First-principles data

HSE06 run on In₂Al₂NAs₃ (Amm2, No. 38), neutral As vacancy (VAs) (site 2 of 2), 32-atom supercell, elemental reference states (remark: doubtful: it includes the strain energy of another functional's geometry) finished: E_f = 1.25 eV
PBEsol run on Al₂MnWO₈ (Cmmm, No. 65) finished: formation energy = -2.41 eV atom⁻¹
PBEsol run on Hf₂ZrInC (P4/mmm, No. 123), neutral H interstitial defect (Hᵢ), 30-atom supercell, elemental reference states finished: E_f = -0.22 eV
PBE0 run on Hf₃TiO₈ (Immm, No. 71) finished: polycrystalline shear modulus in the Voigt-Reuss-Hill approximation = 111.0 GPa, Young's modulus (Voigt–Reuss–Hill average) = 286.7 GPa, energy of mixing ΔE_mix (reference states: TiO₂ and HfO₂, both in space group P42/mnm) = 22.27 meV atom⁻¹, isotropic Poisson ratio (VRH) = 0.291, speed of sound (longitudinal, polycrystalline) = 6.778 km s⁻¹, polycrystalline transverse sound velocity = 3.679 km s⁻¹
TASK run on CdHg₄S₂Se₃ (I4̄m2, No. 119), (100) surface, 6.4 Å thick layer finished: VBM depth below vacuum = 5.44 eV
LDA run on Cs₂HgClBr₃ (Immm, No. 71), (100) surface, 10.9 Å thick layer finished: VBM depth below vacuum = 5.49 eV
r2SCAN run on AuCu₅Sn₅Bi (P1, No. 1) finished: density of states N(E) averaged over approximately EF ± 0.4 eV = 0.360 states/eV per atom
HISS run on TaMo₃ReS₁₀, W dopant on a Mo site (WMo) (site 3 of 3) in a sheet, site fraction 1/6 finished: electron affinity (EA) = 4.61 eV
LDA (VWN) run on Nb3Au2 (I4/mmm) finished: density of states N(E) averaged over approximately EF ± 0.4 eV = 0.657 states/eV per atom
HSE06 run on Sr₂Ni₃Pd₃Sn (P1, No. 1) finished: formation energy = -0.33 eV atom⁻¹
HSE06 run on Mg₂Pd (I4/mcm, No. 140), (100) surface, 12.6 Å thick layer (remark: doubtful: it includes the strain energy of another functional's geometry) finished: surface energy per unit area = 1.26 J/m^2
r2SCAN-L run on CuMn5S8 (I-4m2), Cd substituting for Mn (4-fold site), 1 in 10 (remark: doubtful: it includes the strain energy of another functional's geometry) finished: ΔE_sub = 0.65 eV
r2SCAN run on La₂Ir₄RhGe₃ (C222, No. 21), Ag dopant on an Ir site (AgIr) (site 1 of 3), site fraction 1/12 finished: density of states N(E) averaged over approximately EF ± 0.4 eV = 0.594 states/eV per atom
BEEF-vdW run on FrMnCl₃ (P6₃/mmc, No. 194) finished: maximum spin magnetic moment on a single atom = 4.469 μB
HSE06 run on PbFAt (P4/nmm, No. 129) (remark: doubtful: it includes the strain energy of another functional's geometry) finished: formation energy = -1.66 eV atom⁻¹
HSE06 run on wurtzite MgSe, Ir dopant on a Mg site (IrMg), with 6.25% iridium finished: length of lattice vector a = 4.219 Å, c-axis length = 6.818 Å, average distance from the dopant site to its 4 nearest neighbors = 2.520 Å, per-atom volume change ΔV/V0 = -0.404 %